Computed values

* cubic Sc2O3 (Ia-3), Sc-site Zr, Sc sublattice position coordinated by 6 O atoms, mean separation 2.12 Å, total spin magnetization 0 μB (charge state +1), 1 μB (charge state 0): HSE06 (remark: one charge is never the lowest (negative U); such values missed their lab check) relaxation energy (charge +1, from the geometry of charge 0) 1.35 eV, Huang Rhys factor (charge +1, from the geometry of charge 0) 29, effective phonon energy (charge +1, along the +1/0 configuration coordinate) 41 meV, effective phonon energy (charge 0, along the +1/0 configuration coordinate) 38 meV, emission width at 0 K (hole capture at charge 0) 0.62 eV
* alpha-quartz SiO2, complex of Si-site P and a native O interstitial, total magnetic moment 1 μB for q = 0 and 0 μB for q = -1, metastable configuration at q = 0: HISS (remark: such values missed their lab check) relaxation energy (charge 0, from the geometry of charge -1) 2.21 eV, relaxation energy (charge -1, from the geometry of charge 0) 2.33 eV
* monoclinic HfO2 (P2_1/c), complex of O-site C and Hf-site La, 3-coordinate O site, mean O–Hf bond length 2.08 Å, spin-only moments 2 μB (charge +1) and 1 μB (charge 0), charge 0 in a higher-lying local minimum: HSE06 (remark: it has rearranged away from the named sites; one charge is never the lowest (negative U); such values missed their lab check) relaxation energy (charge +1, from the geometry of charge 0) 1.25 eV, Huang Rhys factor (charge +1, from the geometry of charge 0) 41, effective phonon energy (charge +1, along the +1/0 configuration coordinate) 26 meV, relaxation energy (charge 0, from the geometry of charge +1) 1.08 eV, Huang Rhys factor (charge 0, from the geometry of charge +1) 34, effective phonon energy (charge 0, along the +1/0 configuration coordinate) 26 meV
* rutile TiO2, Ti-site vanadium, net spin moment: 1 μB for charge 0, 2 μB for charge -1: r2SCAN (remark: depends on the cell's size; such values missed their lab check) relaxation energy (charge 0, from the geometry of charge -1) 0.76 eV, Huang Rhys factor (charge 0, from the geometry of charge -1) 20, effective phonon energy (charge 0, along the 0/-1 configuration coordinate) 29 meV, effective phonon energy (charge -1, along the 0/-1 configuration coordinate) 24 meV
* hexagonal GaN, complex of N-site P and a N vacancy, net spin moment: 0 μB for charge +3, 1 μB for charge +2: HSE06 (remark: one charge is never the lowest (negative U); such values missed their lab check) relaxation energy (charge +3, from the geometry of charge +2) 0.82 eV, Huang Rhys factor (charge +3, from the geometry of charge +2) 38, effective phonon energy (charge +3, along the +3/+2 configuration coordinate) 19 meV, relaxation energy (charge +2, from the geometry of charge +3) 0.92 eV, Huang Rhys factor (charge +2, from the geometry of charge +3) 40, effective phonon energy (charge +2, along the +3/+2 configuration coordinate) 20 meV
* cubic BAs, B-site Ni, net spin moment: 3 μB for charge 0, 2 μB for charge -1: HSE06 (remark: such values missed their lab check) relaxation energy (charge 0, from the geometry of charge -1) 0.16 eV, Huang Rhys factor (charge 0, from the geometry of charge -1) 8.8, effective phonon energy (charge 0, along the 0/-1 configuration coordinate) 19 meV, relaxation energy (charge -1, from the geometry of charge 0) 0.16 eV, Huang Rhys factor (charge -1, from the geometry of charge 0) 8.7, effective phonon energy (charge -1, along the 0/-1 configuration coordinate) 18 meV
* ZrSiO4 (I41/amd), vacancy of Zr, net spin 1 μB at charge -1 and 0 μB at charge -2: r2SCAN (remark: one charge is never the lowest (negative U); from an extrapolated curve; such values missed their lab check) relaxation energy (charge -1, from the geometry of charge -2) 0.60 eV, Huang Rhys factor (charge -1, from the geometry of charge -2) 13
* monoclinic ZrO2 (P21/c), Tc on Zr's site, net spin 2 μB at charge +1 and 3 μB at charge 0: HSE06 (remark: such values missed their lab check) relaxation energy (charge +1, from the geometry of charge 0) 1.28 eV, Huang Rhys factor (charge +1, from the geometry of charge 0) 31, effective phonon energy (charge +1, along the +1/0 configuration coordinate) 37 meV, relaxation energy (charge 0, from the geometry of charge +1) 1.59 eV, Huang Rhys factor (charge 0, from the geometry of charge +1) 51, effective phonon energy (charge 0, along the +1/0 configuration coordinate) 28 meV
* 4H-SiC, interstitial Ru atom, net spin moment: 0 μB for charge 0, 1 μB for charge -1: DD-r2SCAN (remark: one charge is never the lowest (negative U); such values missed their lab check) relaxation energy (charge 0, from the geometry of charge -1) 0.54 eV, Huang Rhys factor (charge 0, from the geometry of charge -1) 17, effective phonon energy (charge 0, along the 0/-1 configuration coordinate) 28 meV, relaxation energy (charge -1, from the geometry of charge 0) 0.81 eV, Huang Rhys factor (charge -1, from the geometry of charge 0) 21, effective phonon energy (charge -1, along the 0/-1 configuration coordinate) 36 meV
* corundum (Al2O3), Al-site Ni, net spin moment: 0 μB for charge +1, 1 μB for charge 0: r2SCAN (remark: such values missed their lab check) relaxation energy (charge +1, from the geometry of charge 0) 0.98 eV, Huang Rhys factor (charge +1, from the geometry of charge 0) 13, effective phonon energy (charge +1, along the +1/0 configuration coordinate) 66 meV, relaxation energy (charge 0, from the geometry of charge +1) 1.10 eV, Huang Rhys factor (charge 0, from the geometry of charge +1) 14, effective phonon energy (charge 0, along the +1/0 configuration coordinate) 69 meV
* cubic In2O3, complex of O-site N and an O vacancy, total magnetic moment 1 μB for q = +2 and 0 μB for q = +1, metastable configuration at q = +1: HISS (remark: one charge is never the lowest (negative U); such values missed their lab check) relaxation energy (charge +2, from the geometry of charge +1) 1.18 eV, Huang Rhys factor (charge +2, from the geometry of charge +1) 41, effective phonon energy (charge +2, along the +2/+1 configuration coordinate) 25 meV, relaxation energy (charge +1, from the geometry of charge +2) 1.16 eV, Huang Rhys factor (charge +1, from the geometry of charge +2) 32, effective phonon energy (charge +1, along the +2/+1 configuration coordinate) 33 meV
* rhombohedral LaAlO3, La vacancy, net spin moment: 5 μB for charge +2, 4 μB for charge +1: HSE06 (remark: from an extrapolated curve; such values missed their lab check) relaxation energy (charge +2, from the geometry of charge +1) 0.93 eV, Huang Rhys factor (charge +2, from the geometry of charge +1) 31
* rutile SnO2 (P4_2/mnm), O-site C, spin moment 0 μB at q = +4, 1 μB at q = +3, metastable structure at q = +4 and +3: HSE06 (remark: it has rearranged away from the named sites; one charge is never the lowest (negative U); the same atoms are lower as another defect; such values missed their lab check) relaxation energy (charge +4, from the geometry of charge +3) 1.36 eV, Huang Rhys factor (charge +4, from the geometry of charge +3) 40, effective phonon energy (charge +4, along the +4/+3 configuration coordinate) 30 meV, effective phonon energy (charge +3, along the +4/+3 configuration coordinate) 29 meV
* MgO (Fm-3m), Mg-site Ni, net spin moment: 0 μB for charge +2, 1 μB for charge +1: HISS (remark: a lower electronic state was found; such values missed their lab check) relaxation energy (charge +2, from the geometry of charge +1) 1.45 eV, Huang Rhys factor (charge +2, from the geometry of charge +1) 21, effective phonon energy (charge +2, along the +2/+1 configuration coordinate) 64 meV, relaxation energy (charge +1, from the geometry of charge +2) 1.57 eV, Huang Rhys factor (charge +1, from the geometry of charge +2) 24, effective phonon energy (charge +1, along the +2/+1 configuration coordinate) 60 meV
* diamond cubic Si, complex of a substitutional Au atom and a substitutional Sn atom, net spin moment: 1 μB for charge 0, 0 μB for charge -1: r2SCAN (remark: such values missed their lab check) relaxation energy (charge 0, from the geometry of charge -1) 0.09 eV, Huang Rhys factor (charge 0, from the geometry of charge -1) 6.7, effective phonon energy (charge 0, along the 0/-1 configuration coordinate) 14 meV, relaxation energy (charge -1, from the geometry of charge 0) 0.11 eV, Huang Rhys factor (charge -1, from the geometry of charge 0) 8.0, effective phonon energy (charge -1, along the 0/-1 configuration coordinate) 13 meV
* rutile GeO2, O-site N, total magnetic moment 1 μB for q = +2 and 0 μB for q = +1, metastable configuration at q = +2: DD-r2SCAN (remark: one charge is never the lowest (negative U); from an extrapolated curve; such values missed their lab check) relaxation energy (charge +2, from the geometry of charge +1) 1.90 eV, Huang Rhys factor (charge +2, from the geometry of charge +1) 48
* zinc-blende GaAs (F-43m), interstitial As, net spin 0 μB at charge +1 and 1 μB at charge 0, in a metastable form at charge +1: HISS (remark: such values missed their lab check) relaxation energy (charge +1, from the geometry of charge 0) 0.25 eV, Huang Rhys factor (charge +1, from the geometry of charge 0) 27, effective phonon energy (charge +1, along the +1/0 configuration coordinate) 9 meV, relaxation energy (charge 0, from the geometry of charge +1) 0.22 eV, Huang Rhys factor (charge 0, from the geometry of charge +1) 21, effective phonon energy (charge 0, along the +1/0 configuration coordinate) 10 meV
* HfZrO4 (Pc), Si on Hf's site, net spin 0 μB at charge 0 and 1 μB at charge -1, in a metastable form at charge -1: HSE06 (remark: it has rearranged away from the named sites; such values missed their lab check) relaxation energy (charge 0, from the geometry of charge -1) 1.08 eV, Huang Rhys factor (charge 0, from the geometry of charge -1) 25, effective phonon energy (charge 0, along the 0/-1 configuration coordinate) 38 meV, effective phonon energy (charge -1, along the 0/-1 configuration coordinate) 36 meV
* zinc blende Ge0.5Si0.5 (F-43m), Ge-site S: HSE06 (remark: unreliable, as a larger cell changes the relaxation energy greatly) relaxation energy (electron capture at charge +2) 0.10 eV, mean phonon energy (electron capture at charge +2) 34 meV
* hexagonal La2O3, La-site Sb, total magnetic moment 0 μB for q = +2 and 1 μB for q = +1, metastable configuration at q = +1: r2SCAN (remark: one charge is never the lowest (negative U); such values missed their lab check) relaxation energy (charge +2, from the geometry of charge +1) 2.25 eV
* β-Si3N4 (P63/m), Hf on Si's site next to a vacancy of N, on the N site with 3 Si neighbours at a mean 1.73 Å, net spin 1 μB at charge 0 and 0 μB at charge -1: DD-r2SCAN (remark: such values missed their lab check) relaxation energy (charge 0, from the geometry of charge -1) 0.79 eV, Huang Rhys factor (charge 0, from the geometry of charge -1) 15, effective phonon energy (charge 0, along the 0/-1 configuration coordinate) 42 meV, relaxation energy (charge -1, from the geometry of charge 0) 0.80 eV, Huang Rhys factor (charge -1, from the geometry of charge 0) 15, effective phonon energy (charge -1, along the 0/-1 configuration coordinate) 44 meV
* cubic Y2O3, Y-site Sb, 6-coordinate Y site, mean Y–O bond length 2.28 Å, spin-only moments 0 μB (charge 0) and 1 μB (charge -1), charge 0 in a higher-lying local minimum: HISS (remark: one charge is never the lowest (negative U); such values missed their lab check) relaxation energy (charge 0, from the geometry of charge -1) 2.07 eV
* zinc blende BN, B-site Co, net spin moment: 2 μB for charge 0, 3 μB for charge -1: DD-r2SCAN (remark: such values missed their lab check) relaxation energy (charge 0, from the geometry of charge -1) 0.52 eV, Huang Rhys factor (charge 0, from the geometry of charge -1) 5.3, effective phonon energy (charge 0, along the 0/-1 configuration coordinate) 86 meV, relaxation energy (charge -1, from the geometry of charge 0) 0.57 eV, Huang Rhys factor (charge -1, from the geometry of charge 0) 5.5, effective phonon energy (charge -1, along the 0/-1 configuration coordinate) 91 meV
* zinc-blende GaP (F-43m), Mo on Ga's site, net spin 2 μB at charge +1 and 1 μB at charge 0: HISS (remark: such values missed their lab check) relaxation energy (charge +1, from the geometry of charge 0) 0.10 eV, Huang Rhys factor (charge +1, from the geometry of charge 0) 3.6, effective phonon energy (charge +1, along the +1/0 configuration coordinate) 24 meV, relaxation energy (charge 0, from the geometry of charge +1) 0.10 eV, Huang Rhys factor (charge 0, from the geometry of charge +1) 3.5, effective phonon energy (charge 0, along the +1/0 configuration coordinate) 25 meV